Computed values

PBEsol ΔSCF on r2SCAN+rVV10 geometries predicts that a surface Ga atom (bonded to H and 3 O; 0.2 Å below the adsorbate-free surface's top heavy atom) beside reacted SiHMe3 (split into C3H9Si (on O) and H (on Ga)) on beta-Ga2O3 (010) (clean surface) (at a coverage of 0.73/nm²) (remark: its lab check passed, but had no case like this; the surface is metastable, as it has a lower form; other products may be lower) has a Ga 2p3/2 CLS relative to the substrate component of -0.36 eV.